Formula, Space group, Case, Theory, Remark, Result
CoCuAg, I4mm, under an applied pressure of 8 GPa, PBEsol+DMFT, -, largest screened d-shell local moment in the paramagnetic phase 1.438 μ_B; maximum equal-time d-shell moment 1.773 μ_B; quasi-particle mass in units of the bare band mass 6.039
Fe4S5, Cmcm, -, PBEsol, -, D_calc 5.468 g/cm3; average nearest-neighbor distance 2.231 Å; cell length a 3.011 Å; unit cell dimension b 10.97 Å; unit cell dimension c 14.11 Å; first-shell ⟨d⟩ at the S site 2.280 Å
TaNbRu2Co4, Pmm2, -, MACE-MPA-0 (machine-learned potential), without LO-TO splitting, maximum zone-center phonon frequency (no LO-TO splitting) 222 cm-1
InAlPSb, P2_1/m, -, SG4, -, density of states within about 0.2 eV of the Fermi energy 0.331 states/eV per atom
IrAgCu2Al4, P3m1, [0001] axis strained uniaxially by +1.6%, optB88-vdW, -, density of states within about 0.2 eV of the Fermi energy 0.231 states/eV per atom
ScBN2, P3m1, -, GW (G0W0@HSE06), -, theoretical band-gap energy 3.34 eV
CeLi2In, P4/mmm, "ordering with P4/mmm symmetry, 67% of pairs unlike", AM05+SOC, -, density of states within about 0.4 eV of the Fermi energy 2.082 states/eV per atom; largest single-site spin moment (m_max) 0.873 μ_B; largest orbital moment magnitude on any atom 0.724 μ_B
W5Mo, C2/m, (100) in-plane biaxial strain of +1.2%, EAM (force field), -, cell volume per atom 16.1 A^3/atom
HfTaSeTe3, Pm, +1% biaxial strain in the (001) plane, optB88-vdW, -, theoretical band-gap energy 0.00 eV
Zr2Ti2Si3GeTe4, Pm, -, PBEsol, -, cell volume per atom 19.9 A^3/atom
MgYAu2, Amm2, -, OFR2, -, density of states within about 0.2 eV of the Fermi energy 0.532 states/eV per atom; average band velocity magnitude at EF 4.756 10⁵ m/s; total-energy difference E − E_P63/mmc 93.94 meV/atom
BaP2HfO6, R-3m, keeping the BaB2HfO6 lattice, r²SCAN, -, average nearest-neighbor distance 1.769 Å; average P-site bond length (3 nearest neighbors) 1.583 Å